Simulation summary

columbite-type NiV<sub>2</sub>O<sub>6</sub> by r2SCAN+U => bulk modulus 168 GPa
rock-salt NaCl (Fm-3m) by r2SCAN+rVV10 => bulk modulus 29 GPa [experiment: bulk modulus = 24 GPa (rock salt)]